First-principles data

We ran hybrid DFT (HSE06) on the Sc_Hf-N_O complex in ferroelectric orthorhombic HfO2 (charge +3, spin 1/2, on the O site with 3 Hf at a mean 2.10 Å, about C1 symmetry, nucleus: O with 1 N at 1.34 Å, 1 Sc at 2.14 Å and 2 Hf at 2.36 to 2.81 Å, 1.34 Å from the atom with the most spin) (remark: the electron may be partly the host's own) and found that its isotropic ¹⁷O hyperfine coupling a is -20.1 MHz, its axial ¹⁷O hyperfine coupling b (A∥ = a + 2b) is -35.4 MHz, its quadrupole coupling eQVzz/h of ¹⁷O is -12.2 MHz, its field-gradient asymmetry η is 0.41, its net spin on the atom (in its Voronoi cell) is 0.190 electrons and its net s spin on the atom (in its PAW sphere) is 0.003 electrons.

We ran PBEsol on HSE06 geometries on N on O's site next to Sc on Zr's site in monoclinic ZrO2 [P21/c] (charge +1, spin 1/2, on the O site with 3 Zr at a mean 2.09 Å, about C1 symmetry, nucleus: O with 1 N at 1.38 Å, 1 Sc at 2.27 Å and 2 Zr at 2.28 Å, 1.38 Å from the atom with the most spin) and found that its isotropic ¹⁷O hyperfine coupling a is -5.40 MHz, its axial ¹⁷O hyperfine coupling b (A∥ = a + 2b) is -23.1 MHz, its quadrupole coupling eQVzz/h of ¹⁷O is -10.6 MHz and its net spin on the atom (in its Voronoi cell) is 0.136 electrons.

We ran r2SCAN on HSE06 geometries on the V_O-La_Zr complex in HfZrO4 [Pc] (polar orthorhombic phase, Hf and Zr in alternate (001) planes, charge 0, spin 1/2, on the O site with 1 Hf and 2 Zr at a mean 2.11 Å, about C1 symmetry, nucleus: O with 2 Zr at 2.13 to 2.27 Å and 2 Hf at 2.14 to 2.17 Å, 2.17 Å from the atom with the most spin) (remark: in a test radical the isotropic part was over 25% off the all-electron value) and found that its isotropic ¹⁷O hyperfine coupling a is -10.5 MHz and its axial ¹⁷O hyperfine coupling b (A∥ = a + 2b) is -1.15 MHz.

When the Ti_Hf-Si_Hf complex in hafnon (HfSiO4) (charge -1, spin 1/2, about Cs symmetry, nucleus: O with 2 Si at 1.64 to 1.69 Å, 2.84 Å from the atom with the most spin) is calculated with hybrid DFT (HSE06), the isotropic ¹⁷O hyperfine coupling a is -9.11 MHz, the axial ¹⁷O hyperfine coupling b (A∥ = a + 2b) is -2.62 MHz, the quadrupole coupling eQVzz/h of ¹⁷O is -7.53 MHz, the field-gradient asymmetry η is 0.12, the net spin on the atom (in its Voronoi cell) is 0.020 electrons and the net s spin on the atom (in its PAW sphere) is 0.001 electrons.

We ran PBEsol on HSE06 geometries on the Zn_Ga-Fe_Ga complex in β-Ga2O3 (charge 0, spin 2, on the Ga site with 4 O at a mean 1.84 Å and the Ga site with 6 O at a mean 2.00 Å, about C1 symmetry, nucleus: O with 1 Fe at 1.75 Å, 1 Zn at 2.03 Å and 1 Ga at 2.05 Å, 1.75 Å from the atom with the most spin) and found that its isotropic ¹⁷O hyperfine coupling a is -4.91 MHz, its axial ¹⁷O hyperfine coupling b (A∥ = a + 2b) is 7.03 MHz, its quadrupole coupling eQVzz/h of ¹⁷O is -4.14 MHz and its net spin on the atom (in its Voronoi cell) is 0.224 electrons.

We ran r2SCAN on HSE06 geometries on the V_Mg-Ti_Mg complex in MgO (charge +1, spin 1/2, about Cs symmetry, nucleus: O with 5 Mg at 2.12 to 2.23 Å, with the most spin) (remark: HSE06, which gave the structure, may spread the hole too far; in a test radical the isotropic part was over 25% off the all-electron value) and found that its isotropic ¹⁷O hyperfine coupling a is -74.6 MHz and its axial ¹⁷O hyperfine coupling b (A∥ = a + 2b) is -89.2 MHz.

When the V_O-V_O complex in rutile GeO2 (charge +1, spin 1/2, about C2h symmetry, nucleus: O with 3 Ge at 1.87 to 1.92 Å, 4.45 Å from the atom with the most spin, mean of 2 alike) is calculated with PBEsol on HSE06 geometries, the isotropic ¹⁷O hyperfine coupling a is -3.96 MHz, the axial ¹⁷O hyperfine coupling b (A∥ = a + 2b) is -0.48 MHz, the quadrupole coupling eQVzz/h of ¹⁷O is 7.77 MHz and the net spin on the atom (in its Voronoi cell) is 0.003 electrons.

When P on Si's site in ZrSiO4 [I41/amd] (charge 0, spin 1/2, about Cs symmetry, nucleus: O with 1 Si at 1.61 Å and 2 Zr at 2.19 to 2.21 Å, 2.21 Å from the atom with the most spin, mean of 2 alike) is calculated with hybrid DFT (HSE06) (remark: this charge is never the stable one), the isotropic ¹⁷O hyperfine coupling a is 6.21 MHz, the axial ¹⁷O hyperfine coupling b (A∥ = a + 2b) is -1.75 MHz, the net spin on the atom (in its Voronoi cell) is 0.041 electrons, the net s spin on the atom (in its PAW sphere) is -0.001 electrons and the net p spin on the atom (in its PAW sphere) is 0.001 electrons.

We ran hybrid DFT (HSE06) on Ca on Al's site next to interstitial H in alpha-Al2O3 [R-3c] (charge +1, spin 1/2, about C1 symmetry, nucleus: O with 3 Al at 1.85 to 1.94 Å, 1 Ca at 2.08 Å and 1 O at 2.10 Å, 2.1 Å from the atom with the most spin) and found that its isotropic ¹⁷O hyperfine coupling a is -80.8 MHz, its axial ¹⁷O hyperfine coupling b (A∥ = a + 2b) is -63.6 MHz, its quadrupole coupling eQVzz/h of ¹⁷O is -5.58 MHz, its field-gradient asymmetry η is 0.26, its net spin on the atom (in its Voronoi cell) is 0.375 electrons and its net s spin on the atom (in its PAW sphere) is 0.012 electrons.

We ran hybrid DFT (HSE06) on F on O's site next to F on O's site in rutile TiO2 [P42/mnm] (charge 0, spin 1, about C2 symmetry, nucleus: O with 3 Ti at 1.87 to 2.03 Å, 2.03 Å from the atom with the most spin, mean of 2 alike) and found that its isotropic ¹⁷O hyperfine coupling a is 3.01 MHz, its axial ¹⁷O hyperfine coupling b (A∥ = a + 2b) is -1.36 MHz, its net spin on the atom (in its Voronoi cell) is 0.014 electrons, its net s spin on the atom (in its PAW sphere) is -0.001 electrons and its net p spin on the atom (in its PAW sphere) is -0.008 electrons.

We ran r2SCAN on HSE06 geometries on the Zn_Sn-N_O complex in rutile SnO2 [P42/mnm] (charge -2, spin 1/2, about C2v symmetry, nucleus: O with 2 Sn at 1.98 to 2.00 Å and 1 Zn at 2.14 Å, 2.95 Å from the atom with the most spin, mean of 4 alike) (remark: in a test radical the isotropic part was over 25% off the all-electron value) and found that its isotropic ¹⁷O hyperfine coupling a is -0.84 MHz and its axial ¹⁷O hyperfine coupling b (A∥ = a + 2b) is -1.55 MHz.

When a Fe_Y center in cubic Y2O3 [Ia-3] (charge +1, spin 2, on the Y site with 6 O at a mean 2.28 Å, about Ci symmetry, nucleus: O with 1 Fe at 1.94 Å and 3 Y at 2.39 to 2.42 Å, 1.94 Å from the atom with the most spin, mean of 2 alike) is calculated with r2SCAN on HSE06 geometries (remark: in a test radical the isotropic part was over 25% off the all-electron value), the isotropic ¹⁷O hyperfine coupling a is -5.41 MHz and the axial ¹⁷O hyperfine coupling b (A∥ = a + 2b) is 3.02 MHz.

When Sn on Si's site next to interstitial Cu in α-quartz SiO2 [P3221] (charge 0, spin 1/2, about C1 symmetry, nucleus: O with 1 Si at 1.61 Å, 1 Cu at 1.97 Å and 1 Sn at 2.10 Å, 2.1 Å from the atom with the most spin) is calculated with DD-PBE0 on HSE06 geometries (remark: this charge is never the stable one), the isotropic ¹⁷O hyperfine coupling a is -13.0 MHz, the axial ¹⁷O hyperfine coupling b (A∥ = a + 2b) is -1.30 MHz and the net spin on the atom (in its Voronoi cell) is 0.005 electrons.

We ran hybrid DFT (HSE06) on a Zn_Ti center in antiferrodistortive SrTiO3 (charge -1, spin 1/2, about C1 symmetry, nucleus: O with 2 Ti at 1.89 to 2.08 Å and 3 Sr at 2.70 to 2.79 Å, 5.1 Å from the atom with the most spin) (remark: this charge is never the stable one; some of the distortion may be the host's own) and found that its isotropic ¹⁷O hyperfine coupling a is -5.79 MHz, its axial ¹⁷O hyperfine coupling b (A∥ = a + 2b) is -6.19 MHz, its net spin on the atom (in its Voronoi cell) is 0.036 electrons, its net s spin on the atom (in its PAW sphere) is 0.001 electrons and its net p spin on the atom (in its PAW sphere) is 0.033 electrons.

We ran hybrid DFT (HSE06) on Zr on La's site next to interstitial O in hexagonal La2O3 [P-3m1] (charge +2, spin 1/2, about C1 symmetry, nucleus: O with 1 O at 1.33 Å, 1 Zr at 2.33 Å and 3 La at 2.57 to 2.97 Å, part of the defect and with the most spin) and found that its isotropic ¹⁷O hyperfine coupling a is -47.2 MHz, its axial ¹⁷O hyperfine coupling b (A∥ = a + 2b) is -87.4 MHz, its net spin on the atom (in its Voronoi cell) is 0.474 electrons, its net s spin on the atom (in its PAW sphere) is 0.009 electrons and its net p spin on the atom (in its PAW sphere) is 0.418 electrons.

When the S_O-S_O complex in ZnO (charge +1, spin 1/2, about Cs symmetry, nucleus: O with 4 Zn at 1.93 to 1.99 Å, 3.36 Å from the atom with the most spin, mean of 4 alike) is calculated with PBEsol on HSE06 geometries (remark: this charge is never the stable one), the isotropic ¹⁷O hyperfine coupling a is -0.64 MHz, the axial ¹⁷O hyperfine coupling b (A∥ = a + 2b) is -2.62 MHz, the quadrupole coupling eQVzz/h of ¹⁷O is -0.65 MHz and the net spin on the atom (in its Voronoi cell) is 0.015 electrons.

When C on N's site next to P on Si's site in Si2N2O [Cmc21] (charge +1, spin 1/2, about C1 symmetry, nucleus: O with 1 P at 1.56 Å and 1 Si at 1.69 Å, 2.63 Å from the atom with the most spin) is calculated with r2SCAN on HSE06 geometries (remark: in a test radical the isotropic part was over 25% off the all-electron value), the isotropic ¹⁷O hyperfine coupling a is -26.4 MHz and the axial ¹⁷O hyperfine coupling b (A∥ = a + 2b) is -5.75 MHz.

When Li on Zn's site next to Zn on Ga's site in InGaZnO4 [P2/m] (Ga and Zn ordered in rows, charge -1, spin 1/2, about C1 symmetry, nucleus: O with 1 Li at 1.95 Å and 3 In at 2.12 to 2.14 Å, 2.81 Å from the atom with the most spin) is calculated with DD-PBE0 on HSE06 geometries, the isotropic ¹⁷O hyperfine coupling a is -7.69 MHz, the axial ¹⁷O hyperfine coupling b (A∥ = a + 2b) is -5.33 MHz, the quadrupole coupling eQVzz/h of ¹⁷O is 2.84 MHz and the net spin on the atom (in its Voronoi cell) is 0.028 electrons.

We ran r2SCAN on HSE06 geometries on Ge on In's site next to Mg on In's site in bixbyite In2O3 [Ia-3] (charge +1, spin 1/2, on the In site with 6 O at a mean 2.18 Å and the In site with 6 O at a mean 2.19 Å, about C1 symmetry, nucleus: O with 1 Mg at 2.12 Å and 2 In at 2.29 to 2.32 Å, with the most spin) (remark: a lower, rearranged state exists; in a test radical the isotropic part was over 25% off the all-electron value) and found that its isotropic ¹⁷O hyperfine coupling a is -86.7 MHz and its axial ¹⁷O hyperfine coupling b (A∥ = a + 2b) is -101 MHz.